Computed values

Crystal, Space group, Case, Functional, Remark, Result
decomposition of Ru(CO)5* to Ru(CO)4* + CO* on Al-terminated RuAl(100) with an overlayer of 14.9 Al atoms nm⁻², -, 1.61 nm² cell, harmonic transition-state theory on rev-vdW-DF2, "this method missed its lab check on clean surfaces' barriers; the surface itself rearranges; the layer is metastable; may be too fast, as any rise to the separated fragments isn't counted; further bonds break past the saddle", reactive sticking coefficient at 300 °C (log10) 0.0
bixbyite In2O3, Ia-3, "N on O's site next to Zn on In's site, charge +3, spin 1/2, on the In site with 6 O at a mean 2.19 Å, about C1 symmetry, nucleus: In with 6 O at 2.11 to 2.29 Å, 3.1 Å from the atom with the most spin", PBEsol on HSE06 geometries, -, C_Q(¹¹⁵In) 197 MHz; net spin within the atom's Voronoi cell 0.010 electrons
the gas-phase addition CrO2Cl2 + CH3OH → Cr(OHCH2O)(OH)Cl2, -, -, ωB97X-D3(BJ), -, H–C distance in the product (broken bond) 4.14 Å; Mayer bond order of the broken H-C bond in the product 0.00; d(H–O) of the new bond in the product 0.97 Å; Mayer bond order of the product's new hydrogen–oxygen bond 0.92; d(C–O) of the new bond in the product 1.40 Å; Mayer bond order of the product's new carbon–oxygen bond 0.94
TiN(111) with a full NH adlayer extending the nitrogen sublattice, -, "C atom (bonded to 3 H and C; one of 3 alike) of intact adsorbed AlEt3, coverage 1.08 per nm²", r2SCAN on r2SCAN+rVV10 geometries, an idealized termination; the hole is probably overscreened in this small cell, "Bader charge on core-ionised C, counting the hole's positive charge -1.10 e; Bader electrons gained by the adsorbate upon core-hole creation (overestimates the charge transfer) 0.24"
a-In-Ga-O (cation ratio In:Ga = 3:1), -, "O atom (neighbours Ga at 1.97 Å (which has 5 O), In at 2.24 Å (4 O), In at 2.24 Å (6 O), In at 2.28 Å (5 O); 2.61 Å from the defect) at an O vacancy (charge 0; the missing O was bonded to 3 In and 1 Ga; nearest metals In at 1.7 Å, In at 2.0 Å, Ga at 2.4 Å, In at 2.7 Å and In at 3.6 Å)", r2SCAN with half a core hole, such values missed their lab check; a learned potential made the glass, "ΔE_onset (O K-edge XAS, relative to the same atom without the defect) -0.36 eV; O K-edge XANES centroid shift (same atom, with defect minus without) -0.07 eV"
amorphous In-Ga-Zn oxide (In:Ga:Zn = 4:1:1), -, "O atom (bonded to 2 In and 2 Zn; 2.87 Å from the defect) at an O vacancy with one H 2.6 Å away (charge -1; as H on metal; the missing O was bonded to 3 In and 1 Zn; the metals nearest to the vacant site are Ga at 1.7 Å, In at 1.7 Å, In at 2.5 Å, In at 2.9 Å and Zn at 3.2 Å)", r2SCAN, "not checked against measurements; a learned potential made the glass; metals trap two of the electrons, and in HSE06 such forms are almost never as stable as charge +1; without the cell's charged background, about 0.2 eV higher per unit of positive charge; with the core hole its sign may differ", "ΔE_B(O 1s, initial state) with respect to the pristine-film O average -0.36 eV; O 1s binding energy shift in the initial-state approximation, relative to the same atom without the defect 0.09 eV"
transition state of the gas-phase ligand exchange Ru(Me-amd)2(CO)2 + BCl3 → Ru(Me-amd)Cl(CO)2 + BCl2N(C(CH3)(NCH3))(CH3), -, "singlet path, step 1 of 2; Me-amd: N,N'-dimethylacetamidinate", ωB97X-D3(BJ), -, modulus of the imaginary frequency ω‡ 135 cm⁻¹; Hirshfeld partial charge summed over the first reactant's atoms 0.42 e
H/Si(100)-(2×1) with H-Si-Si-H dimers, -, "etch step (*Si)2(*SiH)SiH + CF3(g) → (*Si)2(*SiH)Si• + CHF3(g) (CF3• taking H), 1.18 nm² cell", HSE06-D3(BJ)//r2SCAN+rVV10 with a CCSD(T) cluster correction, not checked against measurements, adsorption energy E_ads before reaction (negative = exothermic) -0.13 eV; reaction energy from separated reactants to separated products -1.29 eV; energy change on forming the adsorbed products from the separated reactants -1.44 eV; desorption energy E_des of the volatile product 0.16 eV